First-principles data

formula & symmetry & system & theory & result \\
\hline
spinel cadmium indate & - & +0.5% uniaxial strain along [001] & PBE0 & lowest ω$_{opt}$(Γ) (< 0 if imaginary) 89.55 cm-1 \\
Zr$_{6}$Cr$_{3}$CuIr$_{2}$ & Cmmm & - & HSE06 hybrid DFT & computed energy band gap 0.00 eV \\
TiV$_{2}$Ru & F$\bar{4}$3m & - & r2SCAN meta-GGA & lowest ω$_{opt}$(Γ) (< 0 if imaginary) 218.8 cm-1 \\
Ga$_{3}$AlN$_{3}$As & R3m & on the lattice of Ga3AlN3P & HISS & computed energy band gap 0.78 eV \\
CoCuAl2 & P4/mmm & on the lattice of TiCuAl2 & SCAN & total magnetic moment per atom 0.32 μB per atom \\
GaAsSSe$_{3}$ & P1 & - & DFT (PBEsol) & Debye temperature from elastic wave velocities 184.8 K \\
NaBTiO$_{4}$ & I$\bar{4}$ & - & SCAN & cell volume per atom 12.5 Å³ per atom \\
Hf2Cr3Mn & R-3m & - & MACE-MPA-0 (machine-learned potential) & lowest ω$_{opt}$(Γ) (< 0 if imaginary) 141.6 cm-1 \\
Al$_{6}$PAs$_{2}$Sb$_{3}$ & P3m1 & - & r2SCAN+D4 & m$_{h}$* (harmonic average over directions) 0.281 m0 \\
ordered In$_{0.25}$Ga$_{0.25}$Al$_{0.5}$P$_{0.75}$As$_{0.25}$ & Cm & - & PET-OMat-S (machine-learned potential) & cell volume per atom 22.7 Å³ per atom \\
CaCu4As2 & R-3m & - & SOGGA & formation energy per atom -0.37 eV atom⁻¹ \\
Rb$_{2}$ZnCl$_{4}$ (rubidium tetrachlorozincate) & I4/mmm & - & r2SCAN meta-GGA & lowest ω$_{opt}$(Γ) (< 0 if imaginary) 57.64 cm-1 \\